We ran r2SCAN+rVV10 on the (100) surface of Sn5Se6 [C2/m] and found that its specific surface energy is 0.34 J/m^2.
We ran r2SCAN on a (10-11) slab of Ta2MnFe3 [P63/mmc] and found that its specific surface energy is 2.92 J/m^2.